Calculated properties

Task: estimate the scalar-relativistic r2SCAN result for a neutral He atom interacting with a neutral Cr atom in vacuum (lowest state identified, negative values mean the chromium end is negative).
Answer: electric dipole moment at an internuclear distance of 0.6 Å 2.02 D, electric dipole moment at an internuclear distance of 0.7 Å 2.49 D, electric dipole moment at an internuclear distance of 0.8 Å 2.12 D, electric dipole moment at an internuclear distance of 0.9 Å 1.52 D, electric dipole moment at an internuclear distance of 1 Å 0.77 D and electric dipole moment at an internuclear distance of 1.1 Å -0.04 D

Task: estimate the PBE0-D3(BJ) result for gaseous AsH2Br.
Answer: dipole moment 1.82 D, HOMO level -7.65 eV, calculated energy difference between the LUMO and the HOMO 5.87 eV, zero-point vibrational correction 42.5 kJ mol⁻¹, S°_298 280 J/(mol K) and harmonic IR peak position of the most intense band 2180 cm-1

Task: estimate the ωB97M-V without VV10//ωB97X-D3(BJ) result for gaseous SiI(OMe) (name: iodo(methoxo)silicon).
Answer: dipole moment 2.04 D

Task: estimate the PBE0-D3(BJ) result for gaseous Mo(NMe2)5.
Answer: dipole moment 0.29 D, HOMO level -4.56 eV, calculated energy difference between the LUMO and the HOMO 3.06 eV, zero-point vibrational correction 1078.7 kJ mol⁻¹, S°_298 666 J/(mol K) and harmonic IR peak position of the most intense band 2971 cm-1

Task: estimate the PBE0-D3(BJ) result for gaseous [ZnCl(NH2)]2.
Answer: dipole moment 0.06 D, HOMO level -7.93 eV, calculated energy difference between the LUMO and the HOMO 6.48 eV, zero-point vibrational correction 147.3 kJ mol⁻¹, S°_298 405 J/(mol K) and harmonic IR peak position of the most intense band 802 cm-1

Q: What does rev-vdW-DF2 give for gaseous Cu4(C9H18N3)2(hmds)2 (C9H18N3 has SMILES CCN(CC)C(=[N-])N1CCCC1) (from the crystal with space group P-1, 1 formula unit per primitive cell)?
A: The dipole moment is 0.28 D, the mean r(Cu–N) is 1.874 Å and the mean bridged Cu-Cu distance is 2.679 Å.

Task: estimate the PBE0-D3(BJ) result for gaseous La(vinyl)Cl2.
Answer: dipole moment 4.34 D, HOMO level -7.50 eV, calculated energy difference between the LUMO and the HOMO 5.39 eV, zero-point vibrational correction 108.9 kJ mol⁻¹, S°_298 388 J/(mol K) and harmonic IR peak position of the most intense band 310 cm-1

Q: What does ωB97X-D3(BJ) give for gaseous Hf(OSi(CH3)(OSiH3)2)(CH3)2Cp?
A: The dipole moment is 0.93 D.

Q: What does ωB97M-V without VV10//ωB97X-D3(BJ) give for gaseous Si(allyl)Me3 (name: (allyl)trimethylsilane)?
A: The dipole moment is 0.63 D.

Task: estimate the PBE0-D3(BJ) result for gaseous NbCl4(OMe).
Answer: dipole moment 4.08 D, HOMO level -8.63 eV, calculated energy difference between the LUMO and the HOMO 5.39 eV, zero-point vibrational correction 124.9 kJ mol⁻¹, S°_298 440 J/(mol K) and harmonic IR peak position of the most intense band 1188 cm-1

Q: What does PBE0-D3(BJ) give for gaseous LaCl3(NH3)?
A: The dipole moment is 2.98 D, the HOMO level is -8.47 eV, the calculated energy difference between the LUMO and the HOMO is 7.06 eV, the zero-point vibrational correction is 106.1 kJ mol⁻¹, the S°_298 is 414 J/(mol K) and the harmonic IR peak position of the most intense band is 306 cm-1.

Task: estimate the PBE0-D3(BJ) result for gaseous WMeCl5.
Answer: dipole moment 1.64 D, HOMO level -8.19 eV, calculated energy difference between the LUMO and the HOMO 3.46 eV, zero-point vibrational correction 113.0 kJ mol⁻¹, S°_298 448 J/(mol K) and harmonic IR peak position of the most intense band 381 cm-1

Task: estimate the PBE0-D3(BJ) result for gaseous [LuMe3]2.
Answer: dipole moment 0.04 D, HOMO level -6.46 eV, calculated energy difference between the LUMO and the HOMO 5.34 eV, zero-point vibrational correction 527.4 kJ mol⁻¹, S°_298 627 J/(mol K) and harmonic IR peak position of the most intense band 544 cm-1

Task: estimate the ωB97M-V without VV10//ωB97X-D3(BJ) result for gaseous WOCl4(OH2) (name: aquatetrachlorooxotungsten).
Answer: dipole moment 3.59 D

Task: estimate the scalar-relativistic r2SCAN result for a neutral P atom interacting with a neutral S atom in vacuum (lowest state identified, negative values mean the sulfur end is negative).
Answer: electric dipole moment at an internuclear distance of 0.9 Å 1.37 D, electric dipole moment at an internuclear distance of 1 Å 1.24 D, electric dipole moment at an internuclear distance of 1.1 Å 1.14 D, electric dipole moment at an internuclear distance of 1.2 Å 1.02 D, electric dipole moment at an internuclear distance of 1.3 Å 0.87 D and electric dipole moment at an internuclear distance of 1.4 Å 0.68 D

Task: estimate the ωB97X-D3(BJ) result for gaseous Mo(CH3)Cl4.
Answer: dipole moment 2.07 D